Computed values

* IGZO in P2/m, substitutional sulfur on the oxygen site (S_O), Cs-symmetry configuration with q = 0, row-wise Ga–Zn order: HSE06 at r²SCAN's lattice (remark: the structure may be metastable in r2SCAN) bond length S-Ga (at the defect) 2.227 Å